Simulation summary

We ran TASK on r²SCAN+rVV10 geometries on the TiN/Al<sub>0.67</sub>Sc<sub>0.33</sub>N/TiN stack in short circuit ((0001)-oriented wurtzite film, Ti-terminated (111) electrodes) (8 cation planes thick, ordered alloy with zigzag chains of the rarer cation, rock-salt TiN strained to fit the film, abrupt single-domain model, with 1 N removed and 1 O added for each outermost cation at its top interface, polarized away from the top interface) (remark: not checked against measurements; the electrode is strained by up to 5.6%) and found that its change in electron barrier height at the top interface relative to the stoichiometric interface is 0.40 eV.